Calculated properties

BaLa<sub>2</sub>MgCo in P4/mmm was studied in DFT-r2SCAN, where its shear modulus G equals 18.6 GPa, its E-modulus equals 47.0 GPa, its Poisson's ratio equals 0.26, its mass density equals 5.16 g/cm^3, its bulk modulus B equals 32.9 GPa and its universal anisotropy index (5G_V/G<sub>R</sub> + K<sub>V</sub>/K<sub>R</sub> − 6) equals 0.16.
Within DFT-r2SCAN, Cs<sub>2</sub>ZrO<sub>3</sub> (cesium zirconate) in Cmcm is found to have a shear modulus G of 20.0 GPa, an E-modulus of 52.5 GPa, a Poisson's ratio of 0.31, a mass density of 5.15 g/cm^3, a bulk modulus B of 45.5 GPa and a universal anisotropy index (5G_V/G<sub>R</sub> + K<sub>V</sub>/K<sub>R</sub> − 6) of 1.7. Experimentally, Cs2ZrO3 (Cmcm) has a density of 5.2 g/cm³ (orthorhombic, theoretical (X-ray) density).